First-principles data

1. TiRh4Zn2Al in P4/mmm, Ta substituting for Ti, 1 in 4: r2SCAN+SOC substitution energy 0.52 eV
2. HgVO3 in P-1, sheet, 2 layers: rVV10 electron affinity 5.79 eV
3. cesium scandium silver fluoride Cs$_2$ScAgF$_6$ in No. 225, neutral interstitial silver, 40-atom supercell, referenced to the pure elements: DFT (PBEsol) formation energy 4.29 eV
4. Cs2LiIrBr6 in P-3m1: DFT (PBEsol) shear modulus (Hill average) 5.54 GPa, Young's modulus (Hill average) 14.27 GPa, elastic constant C11 25.95 GPa, elastic constant C12 7.91 GPa, elastic constant C13 2.79 GPa
5. intermetallic Sr$_2$InSn(110) in No. 225, film thickness 8.5 Å: DFT (PBEsol) density of states within about 0.2 eV of the Fermi level 0.607 states/eV per atom
6. intermetallic Pd$_3$Ni$_7$(110) in No. 12, film thickness 10.4 Å: DFT (PBEsol) surface energy 2.40 J/m²
7. 4H-Ag(10-11), film thickness 6.6 Å: r2SCAN+D3(BJ) surface energy 1.36 J/m²; vs measured: Ag (Fm-3m): mean surface energy 1.14 J/m²
8. intermetallic TaV$_2$W$_3$ in No. 123: SevenNet-l3i5 (machine-learned potential) bulk modulus 252 GPa
9. chalcopyrite As$_2$GeZn, substitutional nickel on the zinc site, dopant: Ni, 6.25%: LC-ωPBE largest spin moment on one atom 1.267 μB
10. intermetallic Sr$_2$CaMg$_3$(110) in No. 123, film thickness 8.6 Å: r2SCAN+rVV10 work function 3.04 eV
11. fergusonite LaNbO$_4$ in No. 15, substitutional hafnium on the niobium site, 1 in every 4 substituted: DFT (PBEsol) substitution energy 0.81 eV
12. MgPb$_3$S$_2$Se$_2$ in No. 160, substitutional bismuth on the lead site (next to 6 S), 1 in every 12 substituted: DFT-LDA (remark: doubtful: it includes the strain energy of another functional's geometry) substitution energy 0.91 eV
13. Cd$_2$OTe(110) in No. 122, film thickness 8.2 Å: r2SCAN meta-GGA mean distance to the nearest neighbour 2.299 Å, distance between the film's outermost nuclei 6.952 Å, shortest distance between two atoms 2.091 Å
14. potassium zirconium oxide KZrO$_3$ in No. 12: HSE06 hybrid DFT (remark: doubtful: two programs disagree under PBEsol) lattice constant a 11.14 Å
15. Nb$_2$S$_5$Se$_3$W$_2$ in No. 6, substitutional phosphorus on the selenium site (site 1 of 3), 1 in every 6 substituted: rVV10 substitution energy 1.42 eV
16. magnesium cadmium zinc sulfide Mg$_2$CdZnS$_4$ in No. 8: DFT (PBEsol) bulk modulus 63 GPa
17. CaClSTl in No. 160, two-dimensional structure, 1-layer slab: DFT-LDA electron effective mass 0.96 electron masses
18. molybdenum zinc indium fluoride MoZnInF$_6$ in No. 149: DFT-LDA largest spin moment on one atom 2.380 μB
19. barium thorium silver selenide Ba$_2$ThAg$_2$Se$_5$ in No. 12, (100) slab, film thickness 19.0 Å: HSE03 electron affinity 3.07 eV
20. ErPtSb in F-43m, neutral Sb vacancy, 24-atom cell: HSE06 hybrid DFT largest spin moment on one atom 3.027 μB
21. intermetallic Ti$_3$Ga, thin (111)-oriented layer, t ≈ 9 Å, outermost Ga atoms replaced with Au: DFT-LDA density of states within about 0.2 eV of the Fermi level 1.399 states/eV per atom, largest spin moment on one atom 0.000 μB
22. magnesium indium aluminum telluride MgInAlTe$_4$ in No. 82, substitutional lead on the indium site, 1 in every 5 substituted: HSE06 hybrid DFT (remark: doubtful: it includes the strain energy of another functional's geometry) substitution energy 1.29 eV
23. NbRhNi4 in F-43m, neutral Nb vacancy, 24-atom cell: mBEEF density of states within about 0.4 eV of the Fermi level 0.991 states/eV per atom, spin polarisation near the Fermi level -38.94 %, net spin moment of the cell 8.911 μB, largest spin moment on one atom 0.538 μB
24. C$_2$SSbZr$_4$(11-20) in No. 187, film thickness 6.8 Å: r2SCAN+SOC computed band gap 0.00 eV